ordered InP0.5Sb0.5 (R3m, rhombohedral) by HSE06 -> theoretical energy gap 0.00 eV
AgPd (P3m1, trigonal), 2/2 superlattice by PBEsol -> theoretical energy gap 0.00 eV
Cd3ZnS2TeSe (Pm), 2 + 2 superlattice by PBE -> volume 27.7 Å³ per atom
Zr3O (P6322, hexagonal) by PBE (remark: doubtful: it includes the strain energy of another functional's geometry) -> formation energy per atom -1.38 eV atom⁻¹